Computed values

[DFT-r2SCAN] Zn₈S₃Se₂Te₃ [Pm], neutral point defect V_Te (site 3 of 3), 32-atom cell, from the pure elements (remark: doubtful: it includes the strain energy of another functional's geometry): E_f = 2.87 eV
[DFT-HSE06] La₂WO₆(010) surface [Pmn2₁], 8.8 Å film: E_vac − E_CBM = 2.69 eV
[DFT-r2SCAN] AgCu₄Al₃ [Pmma], neutral point defect Bᵢ, 32-atom cell: electronic density of states near the Fermi level (within about 0.4 eV) = 0.206 states/eV per atom
[rev-vdW-DF2] TaMoSi₂C₄ [P3m1], point defect W_Mo, 1 in 4 (remark: doubtful: it includes the strain energy of another functional's geometry): substitution energy = 0.02 eV
[rev-vdW-DF2] Tl2AlF5 [I4mm]: cell length a = 6.217 Å, volumetric mass density = 5.636 g/cc, average nearest-neighbour interatomic distance = 2.019 Å, average distance from Tl to its 4 nearest neighbors = 2.757 Å
[DFT-r2SCAN] Rh₅Co(101̄0) surface [P3̄m1], 9.2 Å film: computed bandgap = 0.00 eV
[DFT-r2SCAN] Mg₂Ge₂SbAs₃ [C2]: cell volume per atom = 26.2 A^3/atom
[r2SCAN-L] CaZn3Ge2 [C2/m], (110) surface, 7.8 Å film: electronic density of states near the Fermi level (within about 0.2 eV) = 0.214 states/eV per atom